Simulation summary

| compound | symmetry | system | functional | remark | result |
|---|---|---|---|---|---|
| GeSi2S6 | C2/c | electrons | r2SCAN + SOC | - | 600 K Seebeck coefficient when doped to 1e+18 carriers per cubic centimeter -607 uV/K; 600 K Seebeck coefficient when doped to 1e+19 carriers per cubic centimeter -412 uV/K; 600 K Seebeck coefficient when doped to 1e+20 carriers per cubic centimeter -235 uV/K; 600 K Seebeck coefficient when doped to 1e+21 carriers per cubic centimeter -98 uV/K |
| LiAuF4 | C2/c | conduction-band electrons | r2SCAN + SOC | - | 600 K Seebeck coefficient when doped to 1e+18 carriers per cubic centimeter -842 uV/K; 600 K Seebeck coefficient when doped to 1e+19 carriers per cubic centimeter -643 uV/K; 600 K Seebeck coefficient when doped to 1e+20 carriers per cubic centimeter -445 uV/K; 600 K Seebeck coefficient when doped to 1e+21 carriers per cubic centimeter -247 uV/K |
| langasite-type Ba3Ga3NbSi2O14 | - | conduction-band electrons | HSE06 + SOC | - | 600 K Seebeck coefficient when doped to 1e+18 carriers per cubic centimeter -688 uV/K; 600 K Seebeck coefficient when doped to 1e+19 carriers per cubic centimeter -490 uV/K; 600 K Seebeck coefficient when doped to 1e+20 carriers per cubic centimeter -295 uV/K; 600 K Seebeck coefficient when doped to 1e+21 carriers per cubic centimeter -114 uV/K |
| Pd5InP | P4/mmm | p-type carriers | r2SCAN + SOC | The undoped crystal's own electrons and holes change the coefficient by 10 μV/K or more up to 10²¹ per cm³ at 300 K, up to 10²¹ at 600 K and up to 10²¹ at 900 K, and the second set's often at heavier doping and lower temperature too. Those values, of which some even have their sign reversed, hang on the overlap, and on giving electrons and holes the same relaxation time. r2SCAN can close a real gap | 600 K Seebeck coefficient when doped to 1e+18 carriers per cubic centimeter -3 uV/K; 600 K Seebeck coefficient when doped to 1e+19 carriers per cubic centimeter -3 uV/K; 600 K Seebeck coefficient when doped to 1e+20 carriers per cubic centimeter -3 uV/K; 600 K Seebeck coefficient when doped to 1e+21 carriers per cubic centimeter 0 uV/K |
| Cd2OS | Cmc21 | holes | r2SCAN + SOC | The undoped crystal's own electrons and holes change the coefficient by 10 μV/K or more up to 10¹⁸ per cm³ at 600 K and up to 10¹⁹ at 900 K, and the second set's often at heavier doping and lower temperature too. Those values, of which some even have their sign reversed, hang on the gap, and on giving electrons and holes the same relaxation time. r2SCAN usually makes a gap too narrow. HSE06 gives these bands a gap of 1.06 eV | 600 K Seebeck coefficient when doped to 1e+18 carriers per cubic centimeter 308 uV/K; 600 K Seebeck coefficient when doped to 1e+19 carriers per cubic centimeter 499 uV/K; 600 K Seebeck coefficient when doped to 1e+20 carriers per cubic centimeter 309 uV/K; 600 K Seebeck coefficient when doped to 1e+21 carriers per cubic centimeter 121 uV/K |
| CsCl-type RbBr | Pm-3m | holes | HSE06 + SOC | - | 600 K Seebeck coefficient when doped to 1e+18 carriers per cubic centimeter 839 uV/K; 600 K Seebeck coefficient when doped to 1e+19 carriers per cubic centimeter 641 uV/K; 600 K Seebeck coefficient when doped to 1e+20 carriers per cubic centimeter 443 uV/K; 600 K Seebeck coefficient when doped to 1e+21 carriers per cubic centimeter 250 uV/K |
| ZnAl2S4 | Fd-3m | holes | r2SCAN + SOC | - | 600 K Seebeck coefficient when doped to 1e+18 carriers per cubic centimeter 753 uV/K; 600 K Seebeck coefficient when doped to 1e+19 carriers per cubic centimeter 555 uV/K; 600 K Seebeck coefficient when doped to 1e+20 carriers per cubic centimeter 357 uV/K; 600 K Seebeck coefficient when doped to 1e+21 carriers per cubic centimeter 160 uV/K |
| wurtzite CdS | P63mc | conduction-band electrons | r2SCAN + SOC | - | 600 K Seebeck coefficient when doped to 1e+18 carriers per cubic centimeter -354 uV/K; 600 K Seebeck coefficient when doped to 1e+19 carriers per cubic centimeter -171 uV/K; 600 K Seebeck coefficient when doped to 1e+20 carriers per cubic centimeter -54 uV/K |
| PtSeS | P3m1 | p-type carriers | r2SCAN + SOC | The undoped crystal's own electrons and holes change the coefficient by 10 μV/K or more up to 10¹⁸ per cm³ at 300 K, up to 10¹⁹ at 600 K and up to 10²⁰ at 900 K, and the second set's often at heavier doping and lower temperature too. Those values, of which some even have their sign reversed, hang on the gap, and on giving electrons and holes the same relaxation time. r2SCAN usually makes a gap too narrow. HSE06 gives these bands a gap of 0.58 eV | 600 K Seebeck coefficient when doped to 1e+18 carriers per cubic centimeter -120 uV/K; 600 K Seebeck coefficient when doped to 1e+19 carriers per cubic centimeter 97 uV/K; 600 K Seebeck coefficient when doped to 1e+20 carriers per cubic centimeter 233 uV/K; 600 K Seebeck coefficient when doped to 1e+21 carriers per cubic centimeter 86 uV/K |
| Au3SbS3 | R3c | electrons | r2SCAN + SOC | - | 600 K Seebeck coefficient when doped to 1e+18 carriers per cubic centimeter -626 uV/K; 600 K Seebeck coefficient when doped to 1e+19 carriers per cubic centimeter -428 uV/K; 600 K Seebeck coefficient when doped to 1e+20 carriers per cubic centimeter -235 uV/K; 600 K Seebeck coefficient when doped to 1e+21 carriers per cubic centimeter -74 uV/K |
| AgCd2InSe4 | I-42m | p-type carriers | HSE06 + SOC | - | 600 K Seebeck coefficient when doped to 1e+18 carriers per cubic centimeter 601 uV/K; 600 K Seebeck coefficient when doped to 1e+19 carriers per cubic centimeter 405 uV/K; 600 K Seebeck coefficient when doped to 1e+20 carriers per cubic centimeter 223 uV/K; 600 K Seebeck coefficient when doped to 1e+21 carriers per cubic centimeter 94 uV/K |
| tetragonal BaMoO4 | - | conduction-band electrons | HSE06 + SOC | - | 600 K Seebeck coefficient when doped to 1e+18 carriers per cubic centimeter -793 uV/K; 600 K Seebeck coefficient when doped to 1e+19 carriers per cubic centimeter -595 uV/K; 600 K Seebeck coefficient when doped to 1e+20 carriers per cubic centimeter -398 uV/K; 600 K Seebeck coefficient when doped to 1e+21 carriers per cubic centimeter -207 uV/K |
| Ag4Hg3Sn2Se9 | P1 | conduction-band electrons | r2SCAN + SOC | The undoped crystal's own electrons and holes change the coefficient by 10 μV/K or more up to 10¹⁸ per cm³ at 900 K, and the second set's often at heavier doping and lower temperature too. Those values hang on the gap, and on giving electrons and holes the same relaxation time. r2SCAN usually makes a gap too narrow. HSE06 gives these bands a gap of 0.95 eV | 600 K Seebeck coefficient when doped to 1e+18 carriers per cubic centimeter -341 uV/K; 600 K Seebeck coefficient when doped to 1e+19 carriers per cubic centimeter -168 uV/K; 600 K Seebeck coefficient when doped to 1e+20 carriers per cubic centimeter -57 uV/K |
| TmNiSb | F-43m | conduction-band electrons | r2SCAN + SOC | The undoped crystal's own electrons and holes change the coefficient by 10 μV/K or more up to 10¹⁹ per cm³ at 600 K and up to 10²⁰ at 900 K, and the second set's often at heavier doping and lower temperature too. Those values, of which some even have their sign reversed, hang on the gap, and on giving electrons and holes the same relaxation time. In the DFT code and without spin-orbit coupling, HSE06 gives these bands a gap of 0.41 eV | 600 K Seebeck coefficient when doped to 1e+18 carriers per cubic centimeter 11 uV/K; 600 K Seebeck coefficient when doped to 1e+19 carriers per cubic centimeter -312 uV/K; 600 K Seebeck coefficient when doped to 1e+20 carriers per cubic centimeter -288 uV/K; 600 K Seebeck coefficient when doped to 1e+21 carriers per cubic centimeter -110 uV/K |
| CdO | Pm-3m | conduction-band electrons | r2SCAN + SOC | The undoped crystal's own electrons and holes change the coefficient by 10 μV/K or more up to 10²⁰ per cm³ at 300 K, up to 10²⁰ at 600 K and up to 10²⁰ at 900 K, and the second set's often at heavier doping and lower temperature too. Those values, of which some even have their sign reversed, hang on the overlap, and on giving electrons and holes the same relaxation time. r2SCAN can close a real gap. HSE06 gives these bands no gap | 600 K Seebeck coefficient when doped to 1e+18 carriers per cubic centimeter 11 uV/K; 600 K Seebeck coefficient when doped to 1e+19 carriers per cubic centimeter 9 uV/K; 600 K Seebeck coefficient when doped to 1e+20 carriers per cubic centimeter -2 uV/K |
| SrY2Si2S8 | Cc | conduction-band electrons | HSE06 + SOC | - | 600 K Seebeck coefficient when doped to 1e+18 carriers per cubic centimeter -734 uV/K; 600 K Seebeck coefficient when doped to 1e+19 carriers per cubic centimeter -535 uV/K; 600 K Seebeck coefficient when doped to 1e+20 carriers per cubic centimeter -336 uV/K; 600 K Seebeck coefficient when doped to 1e+21 carriers per cubic centimeter -134 uV/K |
| Na6Be8O11 | P-1 | p-type carriers | HSE06 + SOC | - | 600 K Seebeck coefficient when doped to 1e+18 carriers per cubic centimeter 792 uV/K; 600 K Seebeck coefficient when doped to 1e+19 carriers per cubic centimeter 594 uV/K; 600 K Seebeck coefficient when doped to 1e+20 carriers per cubic centimeter 396 uV/K; 600 K Seebeck coefficient when doped to 1e+21 carriers per cubic centimeter 198 uV/K |
| orthorhombic AgTaO3 | Cmcm | conduction-band electrons | r2SCAN + SOC | - | 600 K Seebeck coefficient when doped to 1e+18 carriers per cubic centimeter -663 uV/K; 600 K Seebeck coefficient when doped to 1e+19 carriers per cubic centimeter -466 uV/K; 600 K Seebeck coefficient when doped to 1e+20 carriers per cubic centimeter -278 uV/K; 600 K Seebeck coefficient when doped to 1e+21 carriers per cubic centimeter -115 uV/K |
| C16H16N2O10Zn | P1 | conduction-band electrons | r2SCAN + SOC | - | 600 K Seebeck coefficient when doped to 1e+18 carriers per cubic centimeter -688 uV/K; 600 K Seebeck coefficient when doped to 1e+19 carriers per cubic centimeter -490 uV/K; 600 K Seebeck coefficient when doped to 1e+20 carriers per cubic centimeter -292 uV/K; 600 K Seebeck coefficient when doped to 1e+21 carriers per cubic centimeter -95 uV/K |
| CsBePO4 | Pnma | holes | r2SCAN + SOC | - | 600 K Seebeck coefficient when doped to 1e+18 carriers per cubic centimeter 714 uV/K; 600 K Seebeck coefficient when doped to 1e+19 carriers per cubic centimeter 516 uV/K; 600 K Seebeck coefficient when doped to 1e+20 carriers per cubic centimeter 318 uV/K; 600 K Seebeck coefficient when doped to 1e+21 carriers per cubic centimeter 125 uV/K |
| Ag2SnSiS4 | Pmn21 | electrons | HSE06 + SOC | - | 600 K Seebeck coefficient when doped to 1e+18 carriers per cubic centimeter -626 uV/K; 600 K Seebeck coefficient when doped to 1e+19 carriers per cubic centimeter -428 uV/K; 600 K Seebeck coefficient when doped to 1e+20 carriers per cubic centimeter -237 uV/K; 600 K Seebeck coefficient when doped to 1e+21 carriers per cubic centimeter -86 uV/K |
| K3HoV2O8 | P-3m1 | conduction-band electrons | HSE06 hybrid DFT | - | 600 K Seebeck coefficient when doped to 1e+18 carriers per cubic centimeter -709 uV/K; 600 K Seebeck coefficient when doped to 1e+19 carriers per cubic centimeter -511 uV/K; 600 K Seebeck coefficient when doped to 1e+20 carriers per cubic centimeter -316 uV/K; 600 K Seebeck coefficient when doped to 1e+21 carriers per cubic centimeter -140 uV/K |
| Mg6ZrS8 | Fm-3m | conduction-band electrons | HSE06 + SOC | - | 600 K Seebeck coefficient when doped to 1e+18 carriers per cubic centimeter -730 uV/K; 600 K Seebeck coefficient when doped to 1e+19 carriers per cubic centimeter -531 uV/K; 600 K Seebeck coefficient when doped to 1e+20 carriers per cubic centimeter -333 uV/K; 600 K Seebeck coefficient when doped to 1e+21 carriers per cubic centimeter -141 uV/K |
| Sr3AlAs3 | Cmce | electrons | r2SCAN + SOC | - | 600 K Seebeck coefficient when doped to 1e+18 carriers per cubic centimeter -523 uV/K; 600 K Seebeck coefficient when doped to 1e+19 carriers per cubic centimeter -327 uV/K; 600 K Seebeck coefficient when doped to 1e+20 carriers per cubic centimeter -156 uV/K; 600 K Seebeck coefficient when doped to 1e+21 carriers per cubic centimeter -61 uV/K |
| BaAl2GeS6 | P1 | p-type carriers | HSE06 + SOC | - | 600 K Seebeck coefficient when doped to 1e+18 carriers per cubic centimeter 747 uV/K; 600 K Seebeck coefficient when doped to 1e+19 carriers per cubic centimeter 549 uV/K; 600 K Seebeck coefficient when doped to 1e+20 carriers per cubic centimeter 352 uV/K; 600 K Seebeck coefficient when doped to 1e+21 carriers per cubic centimeter 164 uV/K |
| Sr2CaMoO6 | Pmmn | electrons | HSE06 + SOC | - | 600 K Seebeck coefficient when doped to 1e+18 carriers per cubic centimeter -715 uV/K; 600 K Seebeck coefficient when doped to 1e+19 carriers per cubic centimeter -517 uV/K; 600 K Seebeck coefficient when doped to 1e+20 carriers per cubic centimeter -322 uV/K; 600 K Seebeck coefficient when doped to 1e+21 carriers per cubic centimeter -147 uV/K |
| NASICON-type RbSn2(PO4)3 | - | p-type carriers | r2SCAN + SOC | The holes are so heavy that they may hop rather than move in bands, which the calculation assumes | 600 K Seebeck coefficient when doped to 1e+18 carriers per cubic centimeter 829 uV/K; 600 K Seebeck coefficient when doped to 1e+19 carriers per cubic centimeter 630 uV/K; 600 K Seebeck coefficient when doped to 1e+20 carriers per cubic centimeter 432 uV/K; 600 K Seebeck coefficient when doped to 1e+21 carriers per cubic centimeter 232 uV/K |
| PdO2 | Pnnm | conduction-band electrons | HSE06 + SOC | - | 600 K Seebeck coefficient when doped to 1e+18 carriers per cubic centimeter -747 uV/K; 600 K Seebeck coefficient when doped to 1e+19 carriers per cubic centimeter -549 uV/K; 600 K Seebeck coefficient when doped to 1e+20 carriers per cubic centimeter -355 uV/K; 600 K Seebeck coefficient when doped to 1e+21 carriers per cubic centimeter -175 uV/K |
| Zn2Si2AsP3 | C2 | holes | r2SCAN + SOC | - | 600 K Seebeck coefficient when doped to 1e+18 carriers per cubic centimeter 597 uV/K; 600 K Seebeck coefficient when doped to 1e+19 carriers per cubic centimeter 402 uV/K; 600 K Seebeck coefficient when doped to 1e+20 carriers per cubic centimeter 229 uV/K; 600 K Seebeck coefficient when doped to 1e+21 carriers per cubic centimeter 99 uV/K |
| MgZn2F6 | P42/mnm | conduction-band electrons | HSE06 + SOC | - | 600 K Seebeck coefficient when doped to 1e+18 carriers per cubic centimeter -493 uV/K; 600 K Seebeck coefficient when doped to 1e+19 carriers per cubic centimeter -297 uV/K; 600 K Seebeck coefficient when doped to 1e+20 carriers per cubic centimeter -123 uV/K |
| Cd3BeS4 | I-42m | conduction-band electrons | HSE06 + SOC | - | 600 K Seebeck coefficient when doped to 1e+18 carriers per cubic centimeter -386 uV/K; 600 K Seebeck coefficient when doped to 1e+19 carriers per cubic centimeter -198 uV/K; 600 K Seebeck coefficient when doped to 1e+20 carriers per cubic centimeter -64 uV/K |
| BiMg2ScO6 | R3 | conduction-band electrons | r2SCAN + SOC | - | 600 K Seebeck coefficient when doped to 1e+18 carriers per cubic centimeter -526 uV/K; 600 K Seebeck coefficient when doped to 1e+19 carriers per cubic centimeter -330 uV/K; 600 K Seebeck coefficient when doped to 1e+20 carriers per cubic centimeter -154 uV/K; 600 K Seebeck coefficient when doped to 1e+21 carriers per cubic centimeter -72 uV/K |